Calculated properties

* Ir(C2H4)2(acac)* on Ir(111) with 7.4 pre-adsorbed Si* per nm², 1.61 nm² cell, acac: acetylacetonate: RPBE//rev-vdW-DF2 (remark: the same calculation in rev-vdW-DF2 missed its lab check on clean surfaces) adsorption energy E_ads (negative = bound) -1.16 eV
* the gas-phase dissociative ionization e⁻ + LaEt3 → LaEt2 + C2H5⁺ + 2 e⁻: PBE0-D3(BJ)//ωB97X-D3(BJ) (remark: not checked against measurements) 0 K thermochemical threshold energy 10.77 eV
* bare (100) surface of MgO, ordered monolayer of the phosphonic acid C6H7O3P (R-PO(OH)2 → RPO3H* + H*, R = phenyl, H* on a surface anion), 3.25 molecules per nm², 2 per cell: rev-vdW-DF2 (remark: this kind of calculation missed its lab check) adlayer thickness from the outermost atom of the uncoated surface to that of the adsorbates, disregarding hydrogen 6.5 angstrom
* SiH4(a) + I(a) → SiH3(a) + HI(a) reaction on the Si-terminated (10-11) slab of hexagonal MoSi2: optB88-vdW//rev-vdW-DF2 (remark: not checked against measurements; the surface itself rearranges) reaction energy E_rxn, non-interacting separate adsorbates 0.80 eV
* V_O–N complex near the o-Hf0.5Zr0.5O2(100)/a-Al2O3 interface, 0.7 Å into the amorphous Al2O3 from interface 1: r2SCAN meta-GGA (remark: one site in one model; a metastable level in HSE06; the glass itself may hold the carrier; the passivant doesn't stay bonded at the defect; the same calculation in HSE06 missed its lab check) thermodynamic transition level (+4/+3) with respect to the valence band maximum of orthorhombic Hf0.5Zr0.5O2 0.59 eV
* tetragonal strontium titanium trioxide, Au_Ti, charge -3, atom: Sr with 10 O at 2.54 to 3.13 Å and 1 Au at 2.89 Å, 2.9 Å from the defect: HSE06 ΔSCF on r2SCAN geometries (remark: such values missed their lab check, which had only other elements) Sr 3d core-level shift relative to the perfect crystal -0.37 eV
* Zr(NEtMe)4 adsorbed on bare β-Si3N4(0001), coverage 0.67 per nm², intact: r2SCAN+rVV10 (remark: partly dissociated, with a bond stretched by over 18%; the surface is metastable, as it has a lower form) shortest Zr-N bond length between adsorbate and surface 2.34 angstrom, shortest N-Si bond length between adsorbate and surface 1.79 angstrom, largest Zr-N bond length change, adsorbed minus free molecule 0.451 angstrom, largest C-N bond length change, adsorbed minus free molecule 0.058 angstrom, largest C-H bond length change, adsorbed minus free molecule -0.020 angstrom
* amorphous oxide with a metal composition of In:Ga:Zn = 1:3:6, Zn atom (neighbours O at 1.94, 1.96, 2.03 and 2.08 Å; nearest metal Zn at 2.90 Å; 4.67 Å from the defect) at an O vacancy holding one H (charge 0; as H on metal; the missing O was bonded to 3 In and 1 Zn; nearest metals Zn at 2.3 Å, In at 2.3 Å, In at 2.3 Å, In at 2.6 Å and In at 3.0 Å): LAK on r2SCAN geometries (remark: not checked against measurements; a learned potential made the glass; it may ionize in a larger cell; the isotropic part lacks core polarization; this form is never the stable one in HSE06) Fermi contact term a_iso for ⁶⁷Zn 43.4 MHz, principal value of A(⁶⁷Zn) with the smallest magnitude 42.2 MHz, intermediate-magnitude principal value of the ⁶⁷Zn hyperfine tensor 42.7 MHz, largest-magnitude principal value of the ⁶⁷Zn hyperfine tensor 45.5 MHz